Simulation summary

Calculations on 2H-MoSe₂:Br (P63/mmc, [Br] = 6.7×10²⁰ cm⁻³, 2.08% of Se sites) (layered bulk, neutral dopants in a periodic supercell, undoped r2SCAN+rVV10 lattice parameters, without SOC) with HSE06 on r²SCAN+rVV10 geometries (remark: not checked against measurements; unreliable, as the coarse k-mesh may polarize the carriers falsely; its carriers are neither clearly free nor bound) yield a total magnetic moment per dopant of 0.11 μB, a spin magnetic moment at the Br site of 0.00 μB and a local magnetic moment on the neighbors of Br of 0.13 μB.